First-principles data

When a defect pair of S incorporated on the N sublattice and Mn incorporated on the Ga sublattice in hexagonal gallium(III) nitride (charge 0, spin 5/2, about Cs symmetry, nucleus: Ga with 4 N at 1.91 to 1.96 Å, 3.02 Å from the atom with the most spin, mean of 2 alike) is calculated with HSE06 hybrid DFT (remark: the isotropic part lacks core polarization), the principal ⁶⁹Ga hyperfine value (smallest in size) is 5.28 MHz, the principal ⁶⁹Ga hyperfine value (middle in size) is 6.34 MHz and the principal ⁶⁹Ga hyperfine value (largest in size) is 7.63 MHz.